Calculated properties

1. IrSiTe3 (P-31m): r2SCAN+rVV10 net magnetization 0.00 μB/atom
2. Sc12Hf11WN24 (P-3m1): r2SCAN meta-GGA volume per atom 11.4 Å³/atom